crystal & symmetry & system & theory & result \\
\hline
ordered InAs₀.₅Sb₀.₅ & #156 & (112̄0)-oriented surface, film 8.9 angstroms in thickness & PBEsol & average distance from each atom to its closest neighbor 2.666 Å; slab thickness between the outermost nuclei 7.594 Å; shortest nearest-neighbor distance 2.600 Å \\
ordered Ge₀.₅Si₀.₅O₂ & #4 & (100)-oriented surface, film 13.2 angstroms in thickness & PBE & average distance from each atom to its closest neighbor 1.645 Å; slab thickness between the outermost nuclei 10.83 Å; shortest nearest-neighbor distance 1.545 Å \\
FeNiB₂ & - & (010) surface slab, approximately 7 Å thick, indexed in the ordered unit cell, with Pd on the outermost Fe sites & PBEsol & average distance from each atom to its closest neighbor 1.917 Å; geometric thickness (center to center of the outermost atoms) 6.092 Å; minimum distance d_min from a substitution site to any atom in the rest of the slab 2.114 Å \\
TaWN₂ & #44 & (100)-oriented surface, film 5.8 angstroms in thickness & PBE & average distance from each atom to its closest neighbor 2.106 Å; slab thickness between the outermost nuclei 4.210 Å; shortest nearest-neighbor distance 2.064 Å \\